Simulation summary

Task: estimate the r2SCAN+rVV10 result for the reaction SiH3* → SiH2* + H* (decomposition of an adsorbed fragment; the group's H moves to a surface Ge atom that is three or more bonds from its site, and its Si atom bonds to a surface Ge atom that is two bonds from its site) at the two atoms of one dimer (Ge-SiH3 and Ge-H) on otherwise clean Ge(001)-2×1 with its in-plane lattice constant strained by +1.5% (periodic surface cell, 2.64 nm²) (remark: this method missed its lab check on barriers; a lower path may exist; other bonds change too; the products lie above the transition state; the saddle covers only part of the step).
Answer: E_a 1.41 eV

Task: estimate the r2SCAN+rVV10 result for the ligand transfer F* + AlCl2(CH3) → Cl* + AlFCl(CH3), which hands Cl to a top Al atom (originally bonded to 2 O and 2 F) on fluorinated α-phase Al2O3(0001) with 10.2 F per square nanometre (1.37 nm^2 surface supercell) (remark: this method missed its lab check on barriers; a higher saddle may lie on the way; a lower path may exist; the starting site has a lower form).
Answer: activation energy from the adsorbed state 0.65 eV, transition-state energy relative to the separated reactants -1.03 eV and backward barrier from the adsorbed product state 0.40 eV

Task: estimate the HSE06-D3(BJ)//r2SCAN+rVV10 result for the reaction O-H* + AlH3(NEtMe2) → O-AlH2(NEtMe2)* + H2 (first ligand exchange) on OH-terminated α-cristobalite SiO2(101) with 4.9 OH nm⁻² as single silanols (slab area 1.63 nm² per cell) (remark: r2SCAN+rVV10 missed its lab check on barriers).
Answer: activation energy from the adsorbed state 0.51 eV, transition-state energy relative to the separated reactants -0.45 eV and backward activation energy from the adsorbed product complex 1.81 eV

Q: What does rev-vdW-DF2//r2SCAN+rVV10 give for the reaction H2O → OH* + H* (dissociative adsorption) on bare TiO2(101) in the anatase structure (slab area 1.16 nm² per cell) (remark: r2SCAN+rVV10 missed its lab check on barriers)?
A: The activation energy from the adsorbed state is 0.56 eV, the transition-state energy relative to the separated reactants is -0.35 eV and the reverse barrier is 0.17 eV.

Q: What does r2SCAN+rVV10 give for the reaction O-H* + SiH2(NEt2)2 → O-SiH2(NEt2)* + HNEt2 (first ligand exchange) on hydroxylated m-ZrO2(-111) (2.3 terminal OH, 2.3 bridging OH and 2.3 H2O per nm²) (periodic surface cell, 1.33 nm²) (remark: this method missed its lab check on barriers; a higher saddle may lie on the way; the saddle covers only part of the step)?
A: The energy barrier measured from an intermediate is 0.27 eV, the transition-state energy relative to the separated reactants is -1.24 eV, the backward barrier from the adsorbed products is 0.18 eV and the effective energy barrier including the desorption step (largest climb from any state to any later state) is 0.65 eV.

Q: What does rev-vdW-DF2//r2SCAN+rVV10 give for the reaction O-SnMe3* + H2O → O-SnMe2(OH)* + CH4 (co-reactant's ligand exchange; following O-H* + SnMe4 → O-SnMe3* + CH4; the grafted Sn is bonded to one O of the surface) on hydroxylated rutile SnO2(110), with 4.7 terminal OH and 4.7 bridging OH per nm² (1.29 nm² cell) (remark: r2SCAN+rVV10 missed its lab check on barriers; other bonds change too; sensitive to the slab's thickness)?
A: The activation energy from the adsorbed state is 1.52 eV, the transition-state energy relative to the separated reactants is 0.82 eV and the backward barrier from the adsorbed products is 1.92 eV.

Q: What does HSE06-D3(BJ)//r2SCAN+rVV10 give for the reaction Br* + H* → HBr(g) (recombinative desorption) at the two atoms of the upper terrace's last dimer (Si-Br and Si-H) on 2×1-reconstructed Si(001) with rebonded SB steps and no spectator adsorbates (periodic surface cell, 4.73 nm²) (remark: r2SCAN+rVV10 missed its lab check on barriers; a lower path may exist; no saddle was found; other bonds change too; the steps were kept buckled, though a level form with spins is lower in some methods)?
A: The E_a is 2.89 eV.

Task: estimate the r2SCAN+rVV10 result for the reaction O-H* + O-Zr(C5H5)(NMe2)2* → (O)2Zr(C5H5)(NMe2)* + HNMe2 (later ligand exchange; following O-H* + ZrCp(NMe2)3 → O-Zr(C5H5)(NMe2)2* + HNMe2; the grafted Zr is bonded to one O of the surface; one surface proton has also moved) on amorphous Ta2O5 with 4.7 OH per nm² (1.27 nm² cell) (remark: this method missed its lab check on barriers; a higher saddle may lie on the way; one patch of a glass that a learned potential made; the forward barrier counts from a state in which a bond has already changed; the saddle covers only a later part of the step; the saddle may be that of another motion; the starting surface has a lower form).
Answer: activation energy from the start of the reaction path 0.15 eV and effective energy barrier including the desorption step (largest climb from any state to any later state) 0.93 eV

Q: What does ωB97M-V//r2SCAN+rVV10 give for the reaction SiH3* → SiH2* + H* (decomposition of an adsorbed fragment; the group's H moves to a surface Ga atom that is three or more bonds from its site, and its Si atom bonds to a surface N atom that is two bonds from its site) at two bonded surface atoms (Ga-H and N-SiH3) on otherwise clean GaN(10-10) surface (periodic surface cell, 1.32 nm²) (remark: r2SCAN+rVV10 missed its lab check on barriers)?
A: The E_a is 1.42 eV and the reverse barrier is 0.85 eV.

Q: What does r2SCAN+rVV10 give for the etch step CF3I(g) → CF3 (on 1 O) + I (on 2 Zn) (CF3I breaking its C-I bond) on clean w-ZnO(10-10) (supercell cross-section 1.34 nm²) (remark: not checked against measurements)?
A: The activation energy from the adsorbed state is 1.55 eV, the transition-state energy relative to the separated reactants is 0.63 eV and the reverse barrier is 3.72 eV.

Task: estimate the r2SCAN+rVV10 result for the etch step (*N)2SiF2 + ClF3(g) → (*N)SiF3 + *N(ClF2) (ClF3 breaking the Si-N back bond; once the site has reacted with 1 HF) on amorphous Si3N4 with 4.3 × 10¹⁴ F/cm² and 4.3 × 10¹⁴ NH/cm² (reacting Si: initial d(Si-F) = 1.58, 1.58 Å, d(Si-N) = 1.72, 1.74 Å, 1.72 Å bond broken, 1.16 nm² supercell) (remark: this method missed its lab check on barriers; a lower path may exist; its edge-sharing tetrahedra may be unusually reactive; one patch of a glass that a learned potential made; one site of one small amorphous model; the surface is metastable, as it has a lower form).
Answer: activation energy from the adsorbed state 0.88 eV, transition-state energy relative to the separated reactants 0.22 eV, reverse barrier 2.45 eV and overall activation barrier ΔE‡ (largest uphill difference between any state and a subsequent one) 0.88 eV

Task: estimate the HSE06-D3(BJ)//r2SCAN+rVV10 result for the reaction O-H* + ZnEt2 → O-ZnEt* + C2H6 (first ligand exchange) on hydroxylated MgO(111), with 13.1 bridging OH per nm² (slab area 0.91 nm² per cell) (remark: r2SCAN+rVV10 missed its lab check on barriers).
Answer: activation energy from the adsorbed state 0.74 eV, transition-state energy relative to the separated reactants -0.16 eV, backward activation energy from the adsorbed product complex 1.65 eV and overall E_a (max. rise from any state to a later state, incl. desorption) 0.74 eV

Task: estimate the r2SCAN on r2SCAN+rVV10 geometries result for the reaction Zn-O + H2 → Zn-H + H-O of one molecule with one Zn-O bond in amorphous Zn2SiO4 network (a single bond of length 3.4 Å selected for low TS energy, target Zn bound to 3 O, departing O bound to 1 Si plus 1 Zn at 107° and 120° from the bond) (remark: barely checked against measurements; a learned potential made the glass; other bonds change too; probably about 0.2 eV too low, to judge by coupled cluster on molecules; the search is unsure in glasses with a metal; reducing the cations instead may be far more favourable; the attacked bond doesn't fully break).
Answer: ΔE‡ relative to the molecule's lowest minimum beside the bond 0.09 eV

Q: What does HSE06-D3(BJ)//r2SCAN+rVV10 give for the reaction O-H* + O-Hf(OtBu)3* → (O)2Hf(OtBu)2* + tBuOH (later ligand exchange; following O-H* + Hf(OtBu)4 → O-Hf(OtBu)3* + tBuOH; the grafted Hf is bonded to two O of the surface) on hydroxylated monoclinic HfO2(-111), with 2.3 terminal OH and 2.3 bridging OH per nm² (1.31 nm² cell) (remark: r2SCAN+rVV10 missed its lab check on barriers; a higher saddle may lie on the way; a lower path may exist; may be largely strain; the saddle may be that of another motion)?
A: The E_a is 1.50 eV and the backward barrier from the adsorbed products is 0.23 eV.

Q: What does rev-vdW-DF2//r2SCAN+rVV10 give for the reaction OH* + N2H4 → NHNH2* + H2O (surface group's replacement) on hydroxylated Y2O3(111) surface of the bixbyite phase, with 3.1 bridging OH per nm² (slab area 1.94 nm² per cell) (remark: not checked against measurements; a higher saddle may lie on the way; the saddle covers only part of the step; the saddle may be that of another motion)?
A: The activation energy from the adsorbed state is 0.87 eV, the transition-state energy relative to the separated reactants is -0.32 eV, the reverse reaction barrier, measured from an intermediate is 0.40 eV and the overall E_a (max. rise from any state to a later state, incl. desorption) is 1.53 eV.

Task: estimate the r2SCAN+rVV10 result for the etch step (*Ge)(*Si)SiCl2 + Cl(g) → (*Ge)SiCl3 + *Si• (Cl• breaking the Si-Si back bond; once the site has reacted with 1 Cl2) on Si0.5Ge0.5(100)-(2×1), with one Cl on each dimer atom (1.22 nm² cell) (remark: this method missed its lab check on barriers; includes the strain of a crowded layer; no saddle was found; one random arrangement of the alloy; semilocal DFT tends to lower or remove radicals' barriers; the barrier from the intact adsorbed state is unknown; the path was followed in a higher electronic state).
Answer: activation energy from the initial state 0.00 eV

Task: estimate the PBE0-D3(BJ) on r2SCAN+rVV10 geometries result for the reaction Ge-Se + HF → Ge-F + H-Se of one molecule with one Ge-Se bond in amorphous GeSe2 network (averaged over 3 representative bonds) (remark: barely checked against measurements; a learned potential made the glass; probably about 0.2 eV too low, to judge by coupled cluster on molecules; a higher saddle may lie on the way).
Answer: ΔE‡ relative to the molecule's lowest minimum beside the bond 1.45 eV

Q: What does RPBE//r2SCAN+rVV10 give for the etch step (*AsCl)(*Cl)GaCl2 → the surface without it + GaCl3(g) (GaCl3 leaving; once the site has reacted with 3 Cl2) on bare GaAs(110) (1.35 nm² cell) (remark: not checked against measurements; no saddle was found)?
A: The E_a is -0.15 eV and the overall E_a (max. rise from any state to a later one, incl. desorption) is 0.00 eV.

Task: estimate the HSE06-D3(BJ)//r2SCAN+rVV10 result for the reaction GeH4(g) → GeH3* + H* (dissociative adsorption; GeH3 goes to the B atom and H to the Ge atom) at the two atoms of one dimer (bare Ge and bare B) on clean Ge(001)-2×1 (2.56 nm² cell) (remark: r2SCAN+rVV10 missed its lab check on barriers; a barrierless path may exist; one fragment hasn't reached its own site; the saddle may be that of another motion).
Answer: activation energy from the adsorbed state 0.16 eV, transition-state energy relative to the separated reactants -0.31 eV and E_a,overall (largest energy increase from any state to a later one) 0.16 eV

Task: estimate the rev-vdW-DF2//r2SCAN+rVV10 result for the etch step *TaO + *Cl → TaOCl(g) (the Ta is an adatom, and takes Cl from the terrace) on Ta(110) whose terrace holds 4.9 Cl atoms per nm² (1.23 nm^2 surface supercell) (remark: not checked against measurements; a higher saddle may lie on the way; its electronic state is in doubt; other bonds change too).
Answer: E_a 0.32 eV

Task: estimate the r2SCAN+rVV10 result for the reaction Ge-Ge + H2S → Ge-SH + H-Ge of one molecule with one Ge-Ge bond in amorphous GeSe network (bond with min. E_TS among those tested) (remark: barely checked against measurements; a learned potential made the glass; probably about 0.2 eV too low, to judge by coupled cluster on molecules).
Answer: ΔE‡ relative to the molecule's lowest minimum beside the bond 0.51 eV

Task: estimate the r2SCAN+rVV10 result for the reaction SiHCl(g) → SiHCl* (addition to dangling bonds; the Si atom bridges the two sites) at the two atoms of one dimer (bare Si and bare Si) on otherwise H-saturated 3C-SiC(001)-2×1 slab (periodic surface cell, 1.52 nm²) (remark: this method missed its lab check on barriers; no saddle was found).
Answer: activation energy from the start of the reaction path 0.00 eV

Q: What does r2SCAN+rVV10 give for the ligand transfer F* + BBr3 → Br* + BFBr2, which hands Br to a top In atom (originally bonded to 6 F) on InF3 (01-12) surface (1.17 nm^2 surface supercell) (remark: this method missed its lab check on barriers; no saddle was found)?
A: The activation energy from the adsorbed state is 0.43 eV.

Task: estimate the RPBE//r2SCAN+rVV10 result for the etch step *IrF5 + *F → IrF6(g) (the Ir is an adatom, and takes F from the terrace) on Ir(111) whose terrace holds 8.8 F atoms per nm² (1.02 nm^2 surface supercell) (remark: not checked against measurements; a lower path may exist; a structure isn't fully relaxed; its electronic state is in doubt; the path was followed in a higher electronic state).
Answer: E_a 1.09 eV and backward barrier from the adsorbed product state 1.25 eV